{"compound": "TiZrHf2O8", "space_group": "C222, #21", "system": "substitutional N impurity at the O site (next to 1 Hf, 1 Ti and 1 Zr), sublattice concentration 1/32", "method": "RPBE", "calculated largest eigenvalue gap in the neighborhood of the Fermi level [eV]": 1.489, "calculated gap between the highest occupied and lowest unoccupied levels [eV]": 0.749}
{"compound": "B2 AgSc", "space_group": "Pm-3m, #221", "system": "neutral Sc vacancy, 32-site supercell, μ_Sc at the Sc-rich limit", "method": "GGA-PBE", "remark": "doubtful: it includes the strain energy of another functional's geometry", "formation enthalpy [eV]": 1.84}